Simulation summary

PBEsol gives the band of the bend of OH bonded to Hf and Si (one mode per cell) at the reacting site after the step O-H* + O-Hf(OMe)3* → (O)2Hf(OMe)2* + MeOH (earlier: Hf(OMe)4 monomer binds at O-H and loses OMe as MeOH) on amorphous SiO2 with 4.1 OH/nm² (supercell cross-section 1.5 nm²) (remark: not checked against measurements; one small patch, and a learned potential made the glass; the product may have lower forms; rough, from few k-points) an in-plane infrared intensity Ix + Iy per cell of 37 km/mol.